Substitutional germanium on the aluminum site (site 4 of 6) in triclinic Al₃As₂Sb (P1) (1-in-12 replacement) was studied in TPSS (remark: doubtful: it includes the strain energy of another functional's geometry), where its energy of substitution equals 1.26 eV. orthorhombic ScIn₃Cr₂O₁₂ (Amm2) was studied in LAK, where its theoretical VBM–CBM gap equals 2.12 eV. rhombohedral Ca₄N₂ClI(112̄0) surface (R3̄m) (3.7 Å thick) was studied in r2SCAN, where its surface energy per unit area equals 0.57 J/m2. Within PET-OMat-S+D3(BJ) (machine-learned potential), orthorhombic Cu₂SiTe₃ (Fdd2) is found to have a VRH shear modulus G of 23.12 GPa, an E_VRH of 61.35 GPa, a Voigt-Reuss-Hill Poisson ratio ν_VRH of 0.327, a longitudinal sound speed in the polycrystalline material of 3.911 km/s, a v_t (polycrystal) of 1.984 km/s and a Θ_D (elastic) of 225.4 K. MgZnSe2 (Pmn21) was studied in vdW-DF-cx, where its direction-averaged hole mass m_h (harmonic mean) equals 0.369 m_0. A (110) film of TiRu₂Ni₃Al₄ (thickness ≈ 8 Å) was studied in r2SCAN, where its WF equals 4.65 eV. Within HSEsol+SOC, tetragonal LaCoBN(100) surface (P4/nmm) (9.2 Å thick) is found to have a WF of 2.95 eV. Within r2SCAN+SOC, Ta substituting for Mo in Mo3Ir (Pm-3n) (8.33% Ta) is found to have a density of states N(E) averaged over approximately E_F ± 0.4 eV of 1.013 states/eV per atom.